DFT results

We ran rev-vdW-DF2 on CH2C(CH2)NC adsorbed on Ni/Si-terminated NiSi(111) and found that its shortest bond from adsorbate C to surface Si is 1.84 Å, its shortest bond from adsorbate C to surface Ni is 1.86 Å, its shortest bond from adsorbate N to surface Si is 1.90 Å, its C-N bond length within the adsorbate is 1.36 Å, its C-C bond length within the adsorbate is 1.45 Å and its longest C-H bond length within the adsorbate is 1.10 Å.